{"formula": "As2Se3", "sg": "C2/m", "case": "Nb on As's site, on the 4i site with 6 Se neighbours at a mean 2.68 Å", "xc": "r2SCAN+rVV10", "Bader charge of the Nb atom (defect charge +2) [e]": 1.77, "Bader charge of the Nb atom (defect charge +1) [e]": 1.66, "Bader charge of the Nb atom (defect charge -1) [e]": 1.59, "Bader charge of the Nb atom (defect charge -2) [e]": 1.60}